Formula  System  Functional  Remark  Bader charge of O (ground state) [e]  Gain of electrons on the atom with a core hole (in the bands within about 1 eV of the Fermi level)
amorphous HfO2 layer between (001)-oriented TaN electrodes with an additional 4.8 oxygen atoms per square nanometre  added O atom (bonded to 1 Ta at 2.02 Å and 2 Hf at 2.12 Å; 1.9 Å into the amorphous HfO2 from the electrode's outer plane) at interstitial O (1.9 Å into the amorphous HfO2 from the electrode's outer plane) in a stack  r²SCAN  one small model of the interface; the stack has a lower, rebuilt form; includes a wider rearrangement of the stack  -1.27  -0.01